Relaxed structures from a DFT study of the reaction O-H* + AlBr3 → O-AlBr2* + HBr (first ligand exchange) on α-cristobalite SiO2(101) with 4.9 single silanols per nm²

They can include metastable forms, forms that only their symmetry keeps from distorting, and reference structures, such as a clean host or a free molecule. Many lattices were held, and may come from another functional. Learned potentials proposed many of the starting structures, and made any amorphous part.

A slab (1 Al, 3 Br, 16 H, 64 O and 32 Si atoms), relaxed in r2SCAN+rVV10 with the first 40 atoms held:
116
Lattice="12.8567 0 0 -2.0524 12.6918 0 0 0 25" pbc="T T F"
H 7.08 2.814 6
H 3.353 5.987 6
H -0.375 9.16 6
H 8.755 12.333 6
H 1.73 0.184 6.474
H 10.859 3.357 6.474
H 7.132 6.53 6.474
H 3.405 9.703 6.474
O 5.86 1.102 7.332
O 2.133 4.275 7.332
O 11.262 7.448 7.332
O 7.535 10.621 7.332
Si 6.589 2.542 7.355
Si 2.862 5.715 7.355
Si -0.866 8.888 7.355
Si 8.264 12.061 7.355
Si 2.254 0.295 7.843
O 9.267 0.518 7.774
Si 11.383 3.467 7.843
O 5.539 3.691 7.774
Si 7.656 6.64 7.843
O 1.812 6.864 7.774
Si 3.929 9.813 7.843
O 10.941 10.037 7.774
O 0 2.816 7.898
O 9.129 5.989 7.898
O 5.402 9.162 7.898
O 1.675 12.335 7.898
Si 5.232 0.017 8.345
O 2.383 1.84 8.29
Si 1.505 3.19 8.345
O 11.512 5.013 8.29
Si 10.634 6.363 8.345
O 7.785 8.186 8.29
Si 6.907 9.536 8.345
O 4.058 11.358 8.29
O 7.806 2.577 8.414
O 4.078 5.75 8.414
O 0.351 8.923 8.414
O 9.481 12.096 8.414
Si 9.099 1.719 8.85
Si 5.375 4.891 8.849
O 10.41 2.668 8.868
O 6.682 5.844 8.866
Si 1.654 8.066 8.854
O 2.956 9.021 8.868
Si 10.78 11.242 8.862
O -0.77 12.192 8.865
O 5.255 0.658 9.823
O 1.588 3.809 9.828
O 10.648 6.966 9.848
O 6.942 10.178 9.821
O 8.85 1.148 10.339
O 5.136 4.311 10.332
O 1.47 7.499 10.361
O 10.586 10.731 10.386
O 0.123 2.104 11.199
O 5.528 8.458 11.211
O 1.792 11.64 11.226
Si 4.604 0.382 11.269
Si 0.935 3.505 11.259
O 9.191 5.297 11.272
Si 9.997 6.699 11.303
Si 6.283 9.891 11.261
O 3.567 1.565 11.627
O -0.115 4.704 11.563
O 5.24 11.072 11.608
O 9.03 7.926 11.689
Si 9.352 1.31 11.866
Si 5.658 4.483 11.854
Si 1.975 7.693 11.892
Si 11.058 10.904 11.931
O 10.835 0.681 11.998
O 7.118 3.814 11.996
O 3.449 7.094 12.119
O -0.317 10.306 12.13
Si 12.342 1.136 12.329
O 9.488 2.86 12.311
O 5.818 6.042 12.251
O 2.033 9.245 12.318
O 5.775 0.397 12.382
O 2.039 3.513 12.429
Si 8.631 4.235 12.37
O 11.195 6.649 12.405
Si 5.009 7.433 12.365
O 7.446 9.917 12.381
Si 1.234 10.648 12.388
O -1.722 12.456 12.412
Si -0.304 5.85 12.67
O 8.356 0.489 12.837
Si 3.39 2.678 12.802
O 4.617 3.728 12.824
O 0.938 6.848 12.824
Si 8.763 9.079 12.802
Si 5.017 12.198 12.754
O 10.033 10.078 12.865
O 12.43 2.062 13.688
O 8.777 4.964 13.804
O 5.24 8.131 13.816
O 1.433 11.371 13.832
H -0.396 3.956 13.911
O -0.454 4.931 14.088
H 6.129 8.047 14.193
O 8.374 8.444 14.24
H 2.328 11.36 14.202
O 4.659 11.485 14.17
H 3.115 1.035 14.289
O 3.258 1.987 14.25
H 5.016 10.603 14.333
H 12.017 1.758 14.505
H 9.05 4.46 14.586
H 9.016 7.875 14.691
Al -0.815 5.269 15.889
Br 11.185 7.378 15.852
Br 10.526 3.579 16.309
Br 1.119 5.023 17.001

A slab (1 Al, 2 Br, 15 H, 64 O and 32 Si atoms), relaxed in r2SCAN+rVV10 with the first 40 atoms held:
114
Lattice="12.8567 0 0 -2.0524 12.6918 0 0 0 25" pbc="T T F"
H 7.08 2.814 6
H 3.353 5.987 6
H -0.375 9.16 6
H 8.755 12.333 6
H 1.73 0.184 6.474
H 10.859 3.357 6.474
H 7.132 6.53 6.474
H 3.405 9.703 6.474
O 5.86 1.102 7.332
O 2.133 4.275 7.332
O 11.262 7.448 7.332
O 7.535 10.621 7.332
Si 6.589 2.542 7.355
Si 2.862 5.715 7.355
Si -0.866 8.888 7.355
Si 8.264 12.061 7.355
Si 2.254 0.295 7.843
O 9.267 0.518 7.774
Si 11.383 3.467 7.843
O 5.539 3.691 7.774
Si 7.656 6.64 7.843
O 1.812 6.864 7.774
Si 3.929 9.813 7.843
O 10.941 10.037 7.774
O 0 2.816 7.898
O 9.129 5.989 7.898
O 5.402 9.162 7.898
O 1.675 12.335 7.898
Si 5.232 0.017 8.345
O 2.383 1.84 8.29
Si 1.505 3.19 8.345
O 11.512 5.013 8.29
Si 10.634 6.363 8.345
O 7.785 8.186 8.29
Si 6.907 9.536 8.345
O 4.058 11.358 8.29
O 7.806 2.577 8.414
O 4.078 5.75 8.414
O 0.351 8.923 8.414
O 9.481 12.096 8.414
Si 9.105 1.718 8.858
O 10.407 2.673 8.868
Si 5.379 4.895 8.857
O 6.683 5.848 8.865
Si 1.65 8.064 8.85
O 2.954 9.021 8.866
Si 10.783 11.236 8.857
O -0.776 12.198 8.863
O 5.217 0.661 9.83
O 1.506 3.845 9.814
O 10.642 7.002 9.826
O 6.968 10.195 9.81
O 1.447 7.47 10.337
O 8.906 1.142 10.362
O 5.19 4.358 10.372
O 10.619 10.652 10.356
O 5.464 8.507 11.145
O 0.029 2.201 11.241
Si 0.815 3.62 11.25
Si 6.261 9.914 11.22
Si 4.519 0.449 11.27
O 9.199 5.338 11.26
Si 9.968 6.767 11.269
O 1.653 11.745 11.259
O 5.214 11.116 11.513
O 3.567 1.693 11.639
O -0.201 4.836 11.569
O 8.941 7.974 11.592
Si 9.371 1.344 11.905
Si 5.643 4.58 11.915
Si 1.912 7.72 11.869
Si 11.062 10.884 11.902
O 3.393 7.124 12.114
O 10.845 0.761 12.17
O 7.108 3.967 12.177
O 2.035 9.292 12.19
O -0.336 10.283 12.226
O -1.692 12.46 12.237
O 9.44 2.902 12.303
O 5.768 6.148 12.307
Si 4.933 7.525 12.332
O 5.721 0.418 12.375
Si 12.399 1.149 12.385
O 1.978 3.67 12.365
Si 8.663 4.315 12.41
O 11.125 6.817 12.398
O 7.38 9.952 12.384
Si 1.222 10.676 12.422
Si 4.984 12.239 12.636
Si -0.41 5.945 12.737
Si 8.716 9.099 12.742
O 8.319 0.495 12.831
Si 3.296 2.828 12.776
O 0.867 6.936 12.824
O 9.972 10.111 12.822
O 4.577 3.815 12.857
O 5.166 8.353 13.729
O -0.207 1.825 13.843
O 1.633 11.301 13.834
O 8.916 5.003 13.863
H 4.918 10.404 14.024
O 4.573 11.327 14.013
O -0.764 5.215 14.147
H 0.703 1.787 14.177
O 2.874 2.183 14.196
H 9.824 4.957 14.197
H 6.008 8.197 14.181
O 8.359 8.389 14.16
H -0.323 4.384 14.355
H 8.765 7.537 14.357
H 3.53 1.716 14.744
Al 2.913 11.386 14.974
Br 5.146 0.723 16.015
Br 3.105 9.588 16.32

A slab (1 Al, 2 Br, 15 H, 64 O and 32 Si atoms), relaxed in r2SCAN+rVV10 with the first 40 atoms held:
114
Lattice="12.8567 0 0 -2.0524 12.6918 0 0 0 25" pbc="T T F"
H 7.08 2.814 6
H 3.353 5.987 6
H -0.375 9.16 6
H 8.755 12.333 6
H 1.73 0.184 6.474
H 10.859 3.357 6.474
H 7.132 6.53 6.474
H 3.405 9.703 6.474
O 5.86 1.102 7.332
O 2.133 4.275 7.332
O 11.262 7.448 7.332
O 7.535 10.621 7.332
Si 6.589 2.542 7.355
Si 2.862 5.715 7.355
Si -0.866 8.888 7.355
Si 8.264 12.061 7.355
Si 2.254 0.295 7.843
O 9.267 0.518 7.774
Si 11.383 3.467 7.843
O 5.539 3.691 7.774
Si 7.656 6.64 7.843
O 1.812 6.864 7.774
Si 3.929 9.813 7.843
O 10.941 10.037 7.774
O 0 2.816 7.898
O 9.129 5.989 7.898
O 5.402 9.162 7.898
O 1.675 12.335 7.898
Si 5.232 0.017 8.345
O 2.383 1.84 8.29
Si 1.505 3.19 8.345
O 11.512 5.013 8.29
Si 10.634 6.363 8.345
O 7.785 8.186 8.29
Si 6.907 9.536 8.345
O 4.058 11.358 8.29
O 7.806 2.577 8.414
O 4.078 5.75 8.414
O 0.351 8.923 8.414
O 9.481 12.096 8.414
Si 10.774 11.239 8.849
Si 9.105 1.716 8.858
O 10.406 2.675 8.863
Si 5.378 4.894 8.854
O 6.68 5.85 8.868
Si 1.655 8.067 8.857
O 2.957 9.022 8.866
O -0.773 12.187 8.866
O 5.265 0.637 9.836
O 1.523 3.831 9.825
O 10.618 6.998 9.831
O 6.978 10.185 9.804
O 8.912 1.128 10.349
O 10.523 10.67 10.339
O 5.165 4.367 10.368
O 1.509 7.508 10.372
O 0.029 2.199 11.242
O 5.441 8.585 11.226
Si 6.25 10.005 11.213
O 1.636 11.767 11.243
Si 4.584 0.427 11.282
Si 0.838 3.604 11.267
O 9.185 5.36 11.314
Si 9.962 6.779 11.29
O 5.231 11.223 11.43
O 3.634 1.698 11.584
O -0.151 4.84 11.59
O 8.939 7.993 11.62
Si 9.356 1.34 11.897
Si 5.636 4.567 11.906
Si 1.906 7.776 11.923
Si 11.017 10.893 11.864
O -0.383 10.234 12.044
O 7.094 3.946 12.141
O 10.838 0.75 12.152
O -1.686 12.458 12.231
O 9.456 2.909 12.252
O 5.757 6.152 12.285
O 3.396 7.224 12.273
Si 4.956 7.533 12.341
O 2.005 9.35 12.262
O 5.712 0.355 12.44
Si 12.383 1.142 12.375
O 1.995 3.609 12.399
Si 8.646 4.294 12.423
O 11.145 6.822 12.39
O 7.386 10.009 12.359
Si 1.128 10.705 12.357
Si -0.398 5.949 12.75
Si 8.706 9.14 12.736
Si 5.011 12.191 12.727
O 8.303 0.542 12.831
Si 3.336 2.775 12.755
O 0.863 6.965 12.845
O 9.968 10.139 12.845
O 4.563 3.83 12.862
O -0.23 1.814 13.839
O 5.404 8.274 13.822
O 1.285 11.434 13.8
O 8.792 4.896 13.914
H 6.355 8.087 14.029
O 4.861 11.24 14.002
O 8.346 8.359 14.121
H 0.675 1.765 14.179
O 3.006 2.011 14.151
H 9.673 5.105 14.246
O -0.728 5.223 14.163
H 3.375 1.126 14.274
H -0.406 4.326 14.305
H 1.654 10.894 14.519
H 8.246 8.87 14.941
Al 4.883 9.785 14.891
Br 2.842 9.157 15.691
Br 6.532 9.751 16.472

A slab (1 Al, 2 Br, 15 H, 64 O and 32 Si atoms), relaxed in r2SCAN+rVV10 with the first 40 atoms held:
114
Lattice="12.8567 0 0 -2.0524 12.6918 0 0 0 25" pbc="T T F"
H 7.08 2.814 6
H 3.353 5.987 6
H -0.375 9.16 6
H 8.755 12.333 6
H 1.73 0.184 6.474
H 10.859 3.357 6.474
H 7.132 6.53 6.474
H 3.405 9.703 6.474
O 5.86 1.102 7.332
O 2.133 4.275 7.332
O 11.262 7.448 7.332
O 7.535 10.621 7.332
Si 6.589 2.542 7.355
Si 2.862 5.715 7.355
Si -0.866 8.888 7.355
Si 8.264 12.061 7.355
Si 2.254 0.294 7.843
O 9.266 0.518 7.774
Si 11.383 3.467 7.843
O 5.539 3.691 7.774
Si 7.656 6.64 7.843
O 1.812 6.864 7.774
Si 3.929 9.813 7.843
O 10.942 10.037 7.774
O 0 2.816 7.898
O 9.129 5.989 7.898
O 5.402 9.162 7.898
O 1.675 12.335 7.898
Si 5.232 0.017 8.345
O 2.383 1.84 8.29
Si 1.505 3.19 8.345
O 11.512 5.013 8.29
Si 10.634 6.363 8.345
O 7.785 8.186 8.29
Si 6.907 9.536 8.345
O 4.058 11.358 8.29
O 7.806 2.577 8.414
O 4.078 5.75 8.414
O 0.351 8.923 8.414
O 9.48 12.096 8.414
Si 1.645 8.063 8.846
Si 9.106 1.718 8.858
O 10.408 2.673 8.868
Si 5.378 4.896 8.86
O 6.683 5.847 8.866
O 2.955 9.015 8.869
Si 10.785 11.238 8.855
O -0.775 12.2 8.863
O 5.23 0.657 9.832
O 1.523 3.847 9.813
O 10.638 7.003 9.825
O 6.984 10.164 9.826
O 1.392 7.459 10.32
O 8.911 1.148 10.365
O 5.178 4.375 10.379
O 10.631 10.657 10.353
O 0.047 2.184 11.212
Si 0.833 3.601 11.244
O 5.502 8.476 11.192
O 1.711 11.694 11.248
Si 4.547 0.414 11.273
O 9.211 5.33 11.262
Si 9.979 6.761 11.275
Si 6.311 9.877 11.254
O 5.264 11.088 11.537
O -0.189 4.806 11.572
O 8.955 7.964 11.619
O 3.576 1.637 11.66
Si 1.893 7.669 11.841
Si 9.388 1.349 11.905
Si 5.635 4.574 11.925
Si 11.088 10.892 11.895
O 3.37 7.03 12.004
O 10.864 0.764 12.159
O 7.107 3.965 12.155
O 2.049 9.233 12.191
O -0.309 10.278 12.202
O -1.656 12.467 12.233
O 9.444 2.904 12.315
Si 4.877 7.498 12.324
O 5.75 0.388 12.379
Si 12.419 1.147 12.37
O 1.994 3.629 12.364
Si 8.658 4.315 12.408
O 5.733 6.13 12.373
O 11.148 6.795 12.39
O 7.411 9.898 12.43
Si 1.255 10.631 12.404
Si 5.025 12.226 12.639
Si -0.406 5.909 12.743
O 8.346 0.494 12.836
Si 3.307 2.787 12.782
O 0.879 6.893 12.832
Si 8.782 9.083 12.791
O 9.997 10.145 12.817
O 4.589 3.77 12.859
O 4.993 8.396 13.689
O -0.192 1.845 13.82
O 1.675 11.247 13.82
O 8.86 5.009 13.864
H 5.006 10.412 14.023
O 4.628 11.323 14.031
O -0.76 5.171 14.148
H 0.714 1.796 14.167
O 2.887 2.153 14.21
H 9.766 5.049 14.203
O 8.682 8.405 14.249
H -0.393 4.293 14.306
H 8.428 7.478 14.309
H 4.46 8.184 14.47
H 3.531 1.664 14.751
Al 2.957 11.321 14.95
Br 5.086 0.587 16.11
Br 3.164 9.438 16.224

A slab (1 Al, 2 Br, 15 H, 64 O and 32 Si atoms), relaxed in r2SCAN+rVV10 with the first 40 atoms held:
114
Lattice="12.8567 0 0 -2.0524 12.6918 0 0 0 25" pbc="T T F"
H 7.08 2.814 6
H 3.353 5.987 6
H -0.375 9.16 6
H 8.755 12.333 6
H 1.73 0.184 6.474
H 10.859 3.357 6.474
H 7.132 6.53 6.474
H 3.405 9.703 6.474
O 5.86 1.102 7.332
O 2.133 4.275 7.332
O 11.262 7.448 7.332
O 7.535 10.621 7.332
Si 6.589 2.542 7.355
Si 2.862 5.715 7.355
Si -0.866 8.888 7.355
Si 8.264 12.061 7.355
Si 2.254 0.295 7.843
O 9.267 0.518 7.774
Si 11.383 3.467 7.843
O 5.539 3.691 7.774
Si 7.656 6.64 7.843
O 1.812 6.864 7.774
Si 3.929 9.813 7.843
O 10.941 10.037 7.774
O 0 2.816 7.898
O 9.129 5.989 7.898
O 5.402 9.162 7.898
O 1.675 12.335 7.898
Si 5.232 0.017 8.345
O 2.383 1.84 8.29
Si 1.505 3.19 8.345
O 11.512 5.013 8.29
Si 10.634 6.363 8.345
O 7.785 8.186 8.29
Si 6.907 9.536 8.345
O 4.058 11.358 8.29
O 7.806 2.577 8.414
O 4.078 5.75 8.414
O 0.351 8.923 8.414
O 9.481 12.096 8.414
Si 1.645 8.063 8.846
Si 9.106 1.719 8.858
O 10.408 2.673 8.868
Si 5.378 4.896 8.86
O 6.684 5.847 8.865
O 2.954 9.015 8.868
Si 10.785 11.238 8.855
O -0.775 12.2 8.862
O 5.228 0.655 9.833
O 1.522 3.843 9.815
O 10.639 7.003 9.825
O 6.985 10.164 9.825
O 1.392 7.458 10.319
O 8.909 1.151 10.366
O 5.18 4.378 10.38
O 10.631 10.657 10.353
O 0.048 2.18 11.217
Si 0.833 3.597 11.247
O 5.503 8.474 11.188
O 1.707 11.694 11.25
Si 4.545 0.413 11.274
O 9.219 5.321 11.257
Si 9.98 6.756 11.274
Si 6.311 9.876 11.251
O 5.263 11.085 11.533
O -0.189 4.801 11.573
O 8.952 7.954 11.619
O 3.577 1.638 11.662
Si 1.893 7.668 11.84
Si 9.386 1.346 11.906
Si 5.636 4.576 11.926
Si 11.086 10.886 11.895
O 3.37 7.03 12.002
O 10.862 0.761 12.156
O 7.109 3.968 12.154
O 2.05 9.232 12.189
O -0.311 10.272 12.202
O -1.661 12.46 12.241
O 9.442 2.9 12.323
Si 4.877 7.499 12.322
O 5.749 0.384 12.379
Si 12.417 1.142 12.373
O 1.994 3.626 12.368
Si 8.661 4.314 12.407
O 5.733 6.132 12.378
O 11.149 6.793 12.389
O 7.412 9.896 12.428
Si 1.253 10.628 12.404
Si 5.023 12.22 12.638
Si -0.405 5.906 12.743
O 8.345 0.488 12.835
Si 3.31 2.787 12.785
O 0.879 6.891 12.83
Si 8.778 9.075 12.789
O 9.997 10.133 12.815
O 4.591 3.771 12.859
O 4.989 8.405 13.682
O -0.197 1.839 13.825
O 1.671 11.241 13.822
O 8.864 5.018 13.859
H 4.99 10.392 14.003
O 4.625 11.309 14.024
O -0.758 5.17 14.148
H 0.705 1.782 14.179
O 2.896 2.154 14.214
H 9.77 5.049 14.2
O 8.664 8.395 14.246
H -0.392 4.291 14.305
H 8.458 7.455 14.297
H 4.473 8.183 14.472
H 3.544 1.667 14.752
Al 2.958 11.314 14.948
Br 5.098 0.581 16.106
Br 3.16 9.43 16.225
